the reaction Rh(MeCp)(chd)* → Rh(cyclo[CH2CHCHCHCHCH])(MeCp)* + H* on Rh(111) precovered with 10.2 H per nm² (1.57 nm² cell, chd: 1,3-cyclohexadiene) was studied in RPBE//rev-vdW-DF2 (remark: the reactant is unbound in this method, so this means little), where its intrinsic activation energy of the surface step, from the adsorbed reactant equals 0.79 eV.